Formula & Symmetry & System & Theory & Remark & E$_{vac}$ − E$_{VBM}$ [eV] & expt. \\
\hline
MgZn2Se3 & Cc & (010) surface, ending in Zn2Se2 over MgZnSe2, from the bulk band edges & DFT (r2SCAN) & - & 6.25 & - \\
AlNOZn & Pmc2$_1$ & (010) slab, Zn termination above N, from the bulk band edges & DFT (r2SCAN) & - & 6.16 & - \\
In$_2$Se$_3$ & Cc & (010) slab, In termination above Se, from the bulk band edges & r²SCAN+rVV10 & - & 6.36 & - \\
H$_2$O$_5$Sr$_3$V$_2$ & Immm & (001) slab, O termination above Sr, from the bulk band edges & DFT (r2SCAN) & - & 1.94 & - \\
SnS & Cmc21 & (150) surface, ending in S over Sn and S, from the bulk band edges & hybrid DFT (HSE06) & - & 5.31 & SnS (Pnma): ionisation energy 4.71 eV (single crystal, 300 K, XPS) \\
GaGeHSr & P3m1 & (10$\bar{1}$0) slab, Sr termination above Ge, from the bulk band edges & hybrid DFT (HSE06) & - & 2.30 & - \\
NiO$_3$Si & C2/c & (100) slab, a half layer of Ni termination above 2 O, from the bulk band edges & r²SCAN+U & - & 5.70 & - \\
As$_2$Hg & P$\bar{3}$m1 & (0001) slab, Hg termination above As, from the bulk band edges & hybrid DFT (HSE06) & - & 4.70 & - \\
BGd$_3$O$_3$S$_3$ & P$\bar{1}$ & (011) slab, S termination above O, from the bulk band edges & DFT (r2SCAN) & - & 5.74 & - \\
Sb3AsSe6 & P21/m & (10-1) surface, ending in Se over Sb, from the bulk band edges & r²SCAN+rVV10 & - & 5.02 & - \\
BaRbS$_4$Ta & Pnma & (100) slab, S (out of BaS) termination above Ba, from the bulk band edges & hybrid DFT (HSE06) & - & 5.13 & - \\
C10H8CoN6O4S2 & P-1 & (100) surface, ending in 2 H (out of CH2O) over S and 2 C, from the bulk band edges & r²SCAN+rVV10 & - & 5.52 & - \\
CF-type Al$_2$CaO$_4$ & - & (001) slab, O termination above CaO, from the bulk band edges & DFT (r2SCAN) & - & 6.92 & - \\
Cl$_2$NbS$_2$ & C2/m & (001) slab, S termination above 2 Cl, S and 2 Nb, from the bulk band edges & r²SCAN+rVV10 & - & 5.74 & - \\
Ba$_2$Mg$_{12}$Sn$_7$ & P$\bar{3}$ & (0001) slab, BaMg$_6$Sn$_3$ termination above Sn, from the bulk band edges & DFT (r2SCAN) & - & 3.47 & - \\
Li$_3$O$_4$Ta & P2/c & (100) slab, a half layer of Li termination above 2 O, from the bulk band edges & DFT (r2SCAN) & - & 5.98 & - \\
Cu$_2$Ga$_2$Se$_3$Te & C2 & (110) slab, Cu termination above Se, from the bulk band edges & hybrid DFT (HSE06) & - & 5.32 & - \\
Cl$_3$Nd$_3$O$_6$U & P6$_3$/m & (10$\bar{1}$0) slab, Cl termination above Nd, from the bulk band edges & hybrid DFT (HSE06) & 4f levels left out & 6.82 & - \\
Gd$_{11}$O$_{24}$Y$_5$ & C2 & (110) slab, GdO$_2$ termination above O, 2 Y, O, GdO$_2$ and GdO$_3$, from the bulk band edges & hybrid DFT (HSE06) & - & 5.84 & - \\
AlCu$_2$GaS$_4$ & I$\bar{4}$ & (101) slab, Cu termination above S, Cu, S and Al, from the bulk band edges & DFT (r2SCAN) & - & 5.36 & - \\
GaNi$_2$SbTi$_2$ & I$\bar{4}$2d & (112) slab, GaSb termination above 2 Ni, from the bulk band edges & hybrid DFT (HSE06) & - & 5.04 & - \\
PtB2S4O16 & P-1 & (-111) surface, ending in O over BO, from the bulk band edges & r²SCAN+rVV10 & - & 7.43 & - \\
cubic F$_6$Rb$_2$Ti & Fm$\bar{3}$m & (331) slab, 2 F termination above RbF, from the bulk band edges & DFT (r2SCAN) & - & 9.03 & - \\
MgV$_4$O$_{10}$·4H$_2$O & P$\bar{1}$ & (010) slab, O termination above O and H, from the bulk band edges & hybrid DFT (HSE06) & - & 7.03 & - \\